{"formula": "Ru(0001) with adsorbed SiHCH3", "xc": "rev-vdW-DF2", "remark": "a bond is so stretched that an adsorbate may be little more than its pieces", "minimum bond length from adsorbed-species silicon to surface ruthenium [Å]": 2.38, "minimum bond length from adsorbed-species hydrogen to surface ruthenium [Å]": 1.67, "intra-adsorbate C–H bond length [Å]": 1.10, "intra-adsorbate C–Si bond length [Å]": 1.87}